Simulation summary

[DFT (PBE)] SiNb2N3(10-10) surface [#164], 5.0 Å film: average nearest-neighbour interatomic distance = 1.926 Å, slab thickness between the outermost nuclei = 3.482 Å, minimum nearest-neighbour distance = 1.815 Å
[DFT (PBE)] D023-ZrGa3(100) surface, 10.0 Å film: average nearest-neighbour interatomic distance = 2.752 Å, slab thickness between the outermost nuclei = 8.480 Å, minimum nearest-neighbour distance = 2.609 Å